## PtPdNi₃ intermetallic [C2/m, #12], neutral antisite palladium on the nickel sublattice (PdNi) (next to 10 Ni and 2 Pt), 30-atom cell, from the pure elements
LDA results
remark: doubtful: it includes the strain energy of another functional's geometry
defect formation energy: -0.1 eV

## calcium iridium silicide (Ca₂Ir₃Si) [R3̄m, #166], neutral calcium vacancy (VCa), 24-atom cell, from the pure elements
vdW-DF results
remark: doubtful: it includes the strain energy of another functional's geometry
defect formation energy: 2.8 eV

## SrAg₃Ga₉ intermetallic [P1̄, #2], neutral gallium vacancy (VGa) (5-fold site), 26-atom cell, from the pure elements
PET-OMat-S (machine-learned potential) results
remark: doubtful: a label or description may not fit the structure that was computed
defect formation energy: 0.4 eV

## Rh3Bi2S2 [R-3m], neutral Bi vacancy (6-fold site), 28-atom cell, from the pure elements
r2SCAN+SOC results
defect formation energy: 1.5 eV